DFT-PBEsol run on interstitial C at the asymmetric 33.6° grain boundary (-2 -13 5)/(-3 -3 2) (Σ33) in bcc Mo, site ranked 64 of 76 from the most stable by a learned potential, 0.72 solute atoms per nm² (remark: not checked against measurements) finished: E_seg relative to the most stable site in bulk Mo (negative if bound) = -0.23 eV